Computed values

r2SCAN ΔSCF on r2SCAN+rVV10 geometries run on Al2O3 (amorphous, 7.2 surface OH per nm²), C atom (in C3H7Cl2Si; bonded to 2 H and 2 C) of reacted Si(nPr)Cl3 (split into C3H7Cl2Si (on O) and Cl (with no bond to the surface)), coverage 0.90 per nm² (remark: not checked against measurements; one small patch, and a learned potential made the glass; the surface is metastable, as it has a lower form; other products may be lower) finished: core-level C 1s binding-energy shift (relative to C bonded to 2 H and 2 C in gaseous Si(nPr)Cl3) = -0.95 eV, initial-state part of the C 1s shift (relative to C bonded to 2 H and 2 C in gaseous Si(nPr)Cl3) = -0.26 eV, final-state (screening) part of the C 1s shift (relative to C bonded to 2 H and 2 C in gaseous Si(nPr)Cl3) = -0.69 eV
r2SCAN with semicore states run on a-InGaZnO4 obtained at a quenching rate of 270 K ps⁻¹, Zn atom (bonded to 4 O at 1.89 to 2.03 Å), defect-free, quenched sample 8 (remark: such values missed their lab check; a learned potential made the glass) finished: ⁶⁷Zn NQCC (C_Q) = 19.0 MHz